Computed values

According to DFT (LDA), tetragonal Au3Ni4 in #139 (remark: doubtful: it includes the strain energy of another functional's geometry) has a heat of formation of 0.1 eV atom⁻¹.
According to DFT (PBEsol), monoclinic ordered Na0.5Li0.5RuSe3 in #5 has a heat of formation of -0.4 eV atom⁻¹.
At the DFT (r2SCAN) level, orthorhombic GePdZr in #62 shows a heat of formation of -1.0 eV atom⁻¹.
According to MACE-MPA-0 (machine-learned potential), cubic Re3Si in #223 has a heat of formation of 0.3 eV atom⁻¹. As measured, Re3Si (phase not stated) has a formation enthalpy of -12.6 kcal/mol (298 K).